Calculated properties

HfS2 bilayer with antiparallel layers shifting laterally from AbC AcB to AbC BaC stacking order, at 1 GPa vertical pressure, sites listed from the bottom up, capitals for anions | HSE06-D3(BJ) on r2SCAN+rVV10 geometries (remark: not checked against measurements) | change in the electrostatic potential step (top vacuum minus bottom vacuum) -52.6 mV | switchable P_2D (half the absolute change in vertical dipole per area) 0.233 pC/m
parallel bilayer of WSi2N4 sliding from AbBcBbA BcCaCcB to AbBcBbA CaAbAaC stacking, stacking order: bottom → top, anions: uppercase | HSE06-D3(BJ) on r2SCAN+rVV10 geometries (remark: not checked against measurements) | change in the electrostatic potential step (top vacuum minus bottom vacuum) -258.6 mV | switchable P_2D (half the absolute change in vertical dipole per area) 1.145 pC/m